Calculated properties

- amorphous SiO2 with 4.1 OH per nm², carrying the product of Ru(chd)(CO)3 → Ru(chd)(CO)2* + CO, reaction Ru(chd)(CO)2* + H2 → Ru(chd)(CO)2(H2) (which leaves the surface), 1.45 nm² supercell, gas pressure 10 Pa: transition-state theory on r²SCAN+rVV10 (remark: not checked against measurements; one patch of a glass that a learned potential made; the precursor's own reaction is doubtful; the slab has a lower form) k_B T² d ln k_des/dT for the gaseous product at 250 °C 0.58 eV, log₁₀ of the Arrhenius prefactor for desorption of the gaseous reaction product, in s⁻¹, at 250 °C 17.8, log10 k_des (k_des in s⁻¹) for the gaseous product at 250 °C 12.2